ZnGeO3 (zinc metagermanate) (Pbam, #55)
functional: r²SCAN+rVV10
calculated band-gap energy: 1.86 eV

Cr3AsN (I4/mcm, #140)
functional: DFT-r2SCAN
remark: the magnetic order is undecided
magnetic moment: 0.21 μ_B/atom

Cs4Cd6S9 (P1, #1)
functional: r²SCANh
volume: 29.9 Å³ per atom

CsK3LaBi3S8 (R-3m, #166)
functional: r²SCAN+rVV10
volume: 28.5 Å³ per atom

Pt3Sc4GeO14 (R-3m, #166)
functional: DFT-r2SCAN
enthalpy of formation: -2.30 eV atom⁻¹

LiSr4BiTe3 (P4/nmm, #129)
functional: DFT-HSE06
calculated lowest direct bandgap: 0.80 eV
calculated SOC-corrected band gap: 0.16 eV

Sc2CoIn8 (P4/mmm, #123)
functional: DFT-r2SCAN
shear modulus G: 34 GPa
Young's modulus: 88 GPa

Ti5CuAl3 (P63/mcm, #193)
functional: DFT-r2SCAN
crystal density: 4.43 g/cm³
formation energy with respect to competing phases: 82 meV atom⁻¹
cohesive energy: 4.51 eV atom⁻¹
D(E_F): 0.70 per eV per atom

Ba4Sc3O8 (I4/mmm, #139)
functional: DFT-r2SCAN
enthalpy of formation: -3.23 eV atom⁻¹

BaPb2F6 (Pnma, #62)
functional: r²SCAN+U
shear modulus G: 11 GPa
Young's modulus: 31 GPa

LiCl·H2O (Pmma)
functional: the RPA on parting layers (on PBEsol's orbitals, with r²SCAN+rVV10's spacing and relaxation)
ACFDT-RPA exfoliation energy E_exf: 50.0 meV/Å^2

MgBe3Po2Te2 (P3m1)
functional: r²SCAN+rVV10
crystal density: 5.96 g/cm³
formation energy with respect to competing phases: 84 meV atom⁻¹
cohesive energy: 3.28 eV atom⁻¹

CsNb5W4Si18N36 (P-6, #174)
functional: DFT-r2SCAN
maximum atomic magnetic moment μ_max: 0.15 μB
magnitude of the spin polarization at the Fermi level: 6 %

BaIrAs3 (I4mm, #107), neutral point defect V_Ba, μ_Ba at the Ba-rich limit
functional: DFT-r2SCAN
formation energy E_f: 2.88 eV

Ba4Sb3 (I-43d, #220)
functional: r²SCAN+rVV10
mean formation energy of a set of vacancies: 0.17 eV

Ba2HfS5 (P2)
functional: DFT-r2SCAN
magnetic moment: 0.00 μ_B/atom